At the r²SCAN level, tetragonal AgNi3La2Si4 (space group P-4m2, no. 115) shows a maximum ρλ over the transport axes of 23.3 ×10⁻¹⁶ Ω m².
At the r²SCAN level, SrRh2Sb2 (space group P4/nmm) shows a maximum ρλ over the transport axes of 59.2 ×10⁻¹⁶ Ω m².
At the r²SCAN level, tetragonal Al4Au3NiY2 (space group P-4m2, no. 115) shows a maximum ρλ over the transport axes of 19.9 ×10⁻¹⁶ Ω m².
According to r²SCAN, triclinic MoV2Ti6 (space group P-1, no. 2) has a maximum ρλ over the transport axes of 27.8 ×10⁻¹⁶ Ω m².
According to r²SCAN, CaCoRhSi2 (space group I-4m2) has a maximum ρλ over the transport axes of 19.0 ×10⁻¹⁶ Ω m².
At the r²SCAN level, hexagonal Ga3Au7 (space group P63mc, no. 186) shows a maximum ρλ over the transport axes of 24.6 ×10⁻¹⁶ Ω m².
According to r²SCAN, V3Ir2Ga3 (space group P-62m) has a maximum ρλ over the transport axes of 56.8 ×10⁻¹⁶ Ω m².
At the r²SCAN level, monoclinic NiY3Ge3 (space group C2/m, no. 12) shows a maximum ρλ over the transport axes of 33.0 ×10⁻¹⁶ Ω m².
At the r²SCAN level, rhombohedral Pd9LaBa2 (space group R-3m, no. 166) shows a maximum ρλ over the transport axes of 52.0 ×10⁻¹⁶ Ω m².
According to r²SCAN, Y2PtCu (space group Pmn21) has a maximum ρλ over the transport axes of 21.6 ×10⁻¹⁶ Ω m².
At the r²SCAN level, W3Mo4Cr (space group P4/mmm) shows a maximum ρλ over the transport axes of 9.88 ×10⁻¹⁶ Ω m² and a current spin polarization of -11 %.
At the r²SCAN level, orthorhombic SnZn5Sc6 (space group Cmmm, no. 65) shows a maximum ρλ over the transport axes of 22.9 ×10⁻¹⁶ Ω m².
According to r²SCAN, rhombohedral TaHfCN (space group R3m, no. 160) has a maximum ρλ over the transport axes of 14.3 ×10⁻¹⁶ Ω m².
According to r²SCAN, monoclinic Sn2Co2YLaC (space group Cm, no. 8) has a maximum ρλ over the transport axes of 25.7 ×10⁻¹⁶ Ω m².
According to r²SCAN, rhombohedral Nb7Zr (space group R-3m, no. 166) has a maximum ρλ over the transport axes of 5.25 ×10⁻¹⁶ Ω m².
According to r²SCAN, La7Rh5 (space group C2/m) has a maximum ρλ over the transport axes of 28.5 ×10⁻¹⁶ Ω m².